formula & system & method & remark & result \\
\hline
TiCpCl3 adsorbed on Si-terminated C54-TiSi2(111) precovered with 8.8 Cl per nm² & periodic surface cell of 1.36 square nanometres & optB88-vdW//rev-vdW-DF2 & the same calculation in rev-vdW-DF2 missed its lab check on clean surfaces; the surface itself rearranges; the layer rearranges into a lower form than its reference; the search may have missed a lower arrangement of the layer; may include a further rebuilding of the surface & adsorption energy E$_{ads}$ (negative = bound) -0.81 eV; weakening of adsorption relative to the clean surface (positive if weaker) -0.10 eV \\
GaMe3 adsorbed on fluorinated α-Al2O3(0001), with 15.3 bridging F per nm² & 0.73 intact molecules per nm² & HSE06-D3//r2SCAN+rVV10 & not checked against measurements & adsorption energy (negative if bound) -0.49 eV \\
SiH3(NMe2) adsorbed on dried amorphous SiO2, with strained, exposed Si and 1.4 free OH per nm² & 0.69 intact molecules per nm² & HSE06-D3//r2SCAN+rVV10 & the same calculation in r2SCAN+rVV10 missed its lab check; one small patch, and a learned potential made the glass; the surface is metastable, as it has a lower form; at best metastable, as a reacted form is lower in r2SCAN+rVV10 & adsorption energy (negative if bound) -1.78 eV \\
ZrCl$_4$ adsorbed on the clean NiSi(010) surface, indexed in the Pnma setting with b shortest & 0.89 intact molecules per nm² & r2SCAN+rVV10 & not checked against measurements; the thin slab distorts; the surface is metastable, as it has a lower form; a bond of the surface opens & adsorption energy (negative if bound) -2.48 eV \\
CH4 adsorbed on Al-terminated Al3Ti(110) & - & rev-vdW-DF2 & this method missed its lab check & adsorption energy E$_{ads}$ (negative = bound) -0.13 eV \\
SF$_6$ on Ru(0001)-(1×1)-H with H in fcc hollow sites & 0.99 intact molecules per nm² & rev-vdW-DF2 & not checked against measurements & adsorption energy (negative if bound) -0.19 eV \\
MeOH adsorbed on bare monoclinic HfO2(-111) & coverage 0.76 per nm², intact & RPA+rSE@PBEsol//r2SCAN+rVV10 & not checked against measurements & adsorption energy (negative if bound) -1.51 eV \\
PH3 adsorbed on bare α-MoO3(010) & coverage 0.77 per nm², intact & ωB97M-V//r2SCAN+rVV10 & not checked against measurements & adsorption energy (negative if bound) -0.79 eV \\
tricarbonyl(1,3-cyclohexadiene)ruthenium adsorbed on TiN(111), with a full layer of NH in the places of the next N & coverage 1.08 per nm², intact & rev-vdW-DF2 & not checked against measurements; an idealized termination & adsorption energy (negative if bound) -0.55 eV \\
TiCl$_4$ on fluorinated β-Ga$_2$O$_3$(010) (2.9 terminal F and 8.7 bridging F per nm²) & 0.73 intact molecules per nm² & ωB97M-V//r2SCAN+rVV10 & not checked against measurements; the surface is metastable, as it has a lower form & adsorption energy (negative if bound) -1.44 eV \\
ZnEt2 adsorbed on amorphous Si3N4 with 4.3 NH2 and 4.3 NH per nm² & 0.43 intact molecules per nm² & RPBE-D3//r2SCAN+rVV10 & not checked against measurements; one small patch, and a learned potential made the glass; the surface is metastable, as it has a lower form & adsorption energy (negative if bound) -1.00 eV \\
acetylacetone (enol) adsorbed on hydroxylated hexagonal La2O3(0001), with 10.0 OH per nm² & 0.83 intact molecules per nm² & HSE06-D3//r2SCAN+rVV10 & not checked against measurements; one of several forms of this termination; the surface is metastable, as it has a lower form; at best metastable, as a reacted form is lower in r2SCAN+rVV10; a bond of the surface opens & adsorption energy (negative if bound) -1.33 eV \\